{"compound": "pre-reactive complex of the gas-phase protonolysis reaction Zr(N(CH3)2)4 + HCOOH -> Zr(N(CH3)2)3(HCOO) + HN(CH3)2", "system": "multiplicity: singlet", "method": "ωB97X-D3(BJ)", "interatomic distance R(Zr-N) for the bond cleaved during the reaction [angstrom]": 2.14, "Mayer bond order of the reaction's scissile Zr–N bond": 0.65, "interatomic distance R(H-O) for the bond cleaved during the reaction [angstrom]": 1.05, "Mayer bond order of the reaction's scissile H–O bond": 0.78, "Zr-O internuclear distance for the bond formed in going from reactants to products [angstrom]": 3.64, "bond order (Mayer) of the Zr–O bond formed on going from reactants to products": 0.06}